Task: estimate the LDA result for a two-dimensional (2D) nanosheet of rhombohedral InSbSeTe₂ (R3m) (2 layers).
Answer: cleavage energy 0.26 J/m2

Q: What does r²SCAN+D3(BJ) give for a two-dimensional (2D) nanosheet of monoclinic ordered In₀.₇₅Ga₀.₂₅Te (Pm) (3 layers)?
A: The cleavage energy is 0.25 J/m2.